DFT results

Compound	Symmetry	Case	Theory	Remark	Result
initially bare MgO(100), after replacing 8.5 O per nm² by S	-	reaction O(surface) + 1/2 S2(g) → S(surface) + 1/2 O2(g), 1.41 nm² cell	r²SCAN+rVV10	not checked against measurements; a rebuilt layer, which a real surface needn't reach	integral reaction energy at this coverage, averaged from zero coverage 2.49 eV
unsupported (0001)-oriented slab of 6 cation layers from the P-3m1 hexagonal polymorph of La$_2$O$_3$	-	indexed on a 3.9 × 3.9 × 6.1 Å cell, 2×2 cell, bare, doped with 2 N for O and 1 O vacancy per 53 Å² cell, dopants in the middle layers	r²SCAN+rVV10	not checked against measurements	mean doping-induced bond-vector change in cation layer 1 from the surface, averaged over both faces 0.06 Å; mean doping-induced bond-vector change in cation layer 2 from the surface, averaged over both faces 0.14 Å; mean doping-induced bond-vector change in cation layer 3 from the surface, averaged over both faces 0.31 Å
Ta at the Σ5 (310)[001] symmetric tilt grain boundary in fcc Ir	-	one solute atom per 0.94 nm²	DFT-r2SCAN	only its sign was checked against measurements	Δ(2γ_int) per solute atom in the Rice-Wang model, solute at its most stable site on either fracture surface (negative = embrittling) 0.03 eV; W$_{sep}$(segregated) − W$_{sep}$(clean), solute at the lowest-energy site on either fracture surface 0.01 J m-2
substitutional Sn at the Ru site 4.2 Å below the Al/Ru-terminated RuAl(110) surface	-	-	r²SCAN+rVV10 on rescaled rev-vdW-DF2 geometries	the same calculation in rev-vdW-DF2 missed its lab check on pure metals; the slab may have a lower magnetic state	energy change on replacing one ruthenium atom with tin (source: solid α-tin, sink: solid ruthenium) 1.28 eV
O vacancy with added NH near the interface of Al2O3 on cation-terminated In0.5Ga0.5As(001)	-	distance into In$_{0.5}$Ga$_{0.5}$As from interface 1: 0.1 Å (upper cation-terminated (001) face of In$_{0.5}$Ga$_{0.5}$As, Al$_2$O$_3$ overlayer)	DFT-r2SCAN	one site in one model; this method missed its lab check	relaxed N-H bond length, charge 0 1.022 Å; harmonic N–H stretching wavenumber in charge state 0 3383 cm^-1; anharmonic N–H stretching frequency, charge state 0 3220 cm^-1; harmonic N-D stretching-mode wavenumber in the 0 charge state 2472 cm^-1; anharmonic fundamental N–²H stretch wavenumber, charge state 0 2385 cm^-1
step NH$_3$* + F* → NH$_2$* + HF* on the C54 TiSi$_2$(131) surface terminated by Si/Ti (setting a < b < c)	-	-	harmonic transition-state theory on RPBE//rev-vdW-DF2	-	log10 of the forward rate constant in s⁻¹ at 200 °C, per site at unit coverages -5.9; log10 of the forward rate constant in s⁻¹ at 300 °C, per site at unit coverages -2.5; log10 of the forward rate constant in s⁻¹ at 400 °C, per site at unit coverages -0.2; base-10 logarithm of the per-site reverse rate constant in s⁻¹ at 300 °C and unit coverages 12.5
β-silicon nitride	P6$_3$/m	Rh interstitial, +2 charge state, S = 1/2, near-Ci symmetry	PBEsol on HSE06 geometries	-	sum of N atomic spin populations 0.30 electrons; sum of Rh atomic spin populations 0.69 electrons; sum of Si atomic spin populations 0.01 electrons
H/Ge(111) at a coverage of one H on every top-layer Ge atom	-	etch step (*Ge)GeHF2 → *GeF + GeHF(g) (GeHF leaving), computational cell spanning 1.25 nm² in the surface plane	r²SCAN+rVV10	-	ZPE correction to the reaction energy, separated products -0.10 eV
aqueous cleavage of the B-O bond of B(OH)2-OPO(OH)2 (a cluster model of borophosphosilicate glass) by H3PO4	-	3 additional explicit water molecules, 1 M etchant, associative mechanism	ωB97M-V/SMD//B3LYP-D4	this method missed its lab check	G(reactant complex) − G(separated reactants) at 25 °C 3.9 kJ mol⁻¹; free energy of TS1 with respect to the isolated reactants at 25 °C (B–O formation with 2 H transfers) 17.0 kJ mol⁻¹; Gibbs free energy at 25 °C of adduct intermediate Int1 referenced to the infinitely separated reactants -8.4 kJ mol⁻¹; Gibbs energy ΔG of transition state 2 (transfer of hydrogen) relative to the infinitely separated reactants at 25 °C -3.2 kJ mol⁻¹; ΔG of the second intermediate vs. separated reactants (adduct, 25 °C) -6.3 kJ mol⁻¹; G$_{rel}$ of the 3rd TS (B–O bond scission with H transfer, T = 25 °C, zero at isolated reactants) 11.3 kJ mol⁻¹
Ga-Zn-O in the amorphous phase (Ga:Zn at. ratio 2:1)	-	Zn atom (bonded to 4 O; 3.24 Å from the defect) at an O vacancy holding one H (charge +1; as H on metal; the missing O was bonded to 3 Ga; nearest metals Ga at 1.6 Å, Ga at 2.2 Å, Ga at 2.7 Å, Zn at 3.2 Å and Ga at 3.5 Å)	LAK on r²SCAN geometries	such values missed their lab check; a learned potential made the glass	nuclear quadrupole coupling constant C_Q of ⁶⁷Zn 13.6 MHz
polar Pca2_1 Hf$_{0.5}$Zr$_{0.5}$O$_2$(001) slab between the Ti faces of two TiN(111) electrodes shorted together	-	8 cation planes thick, ordered alloy, rock-salt TiN strained to fit the film, single domain, polarization counted from cubic fluorite, with Sn in place of all the outermost cations at its top interface, polarized toward the top interface, at the interface that the polarization points toward	r²SCAN+rVV10	not checked against measurements; an interface reacted	interplanar distance from the film's interfacial cation layer to the nearest electrode plane 2.63 Å; first-layer buckling of the electrode 0.16 Å; total Bader charge in the interface-side half of the electrode slab 9.15 e/nm²; mean Bader charge q$_{Bader}$ of the film's outermost O -1.34 e; greatest out-of-plane protrusion of the film's O atoms past its interfacial cation layer 1.62 Å
wurtzite beryllia	-	O vacancy, total magnetic moment 0 μB for q = -2 and 1 μB for q = -3	HISS + one-dimensional multiphonon theory with HSE06 coupling	a lower electronic state was found; one charge is never the lowest (negative U); one vibration describes it poorly; the repulsion is overstated; such values missed their lab check badly, and real capture can be far faster	direct non-radiative multiphonon capture cross-section for electrons at room temperature, defect initially in charge state -2 2.4e-21 cm²